CuSc3N2S2 (space group P-4m2, #115) by optB88-vdW (remark: doubtful: it includes the strain energy of another functional's geometry) -> formation energy -1.6 eV per atom
BaNiSn3 (space group I4mm) by MACE-MPA-0 (machine-learned potential) -> formation energy -0.5 eV per atom
ScGe2SbSe4S (space group Cm, #8) by DFT (PBEsol) -> formation energy -0.6 eV per atom
TaAlSi (space group Fdd2, #43) by optB88-vdW -> formation energy -0.3 eV per atom